Simulation summary

[r2SCAN] Mg3Pr in #225: plasma energy = 4.3 eV, root mean square Fermi speed = 0.64 ×10⁶ m/s, coupling weighted logarithmic mean phonon energy = 13 meV, coupling weighted root mean square phonon energy = 17 meV, lambda times mean square phonon energy = 91 meV², phonon energy below which half of lambda lies = 9.2 meV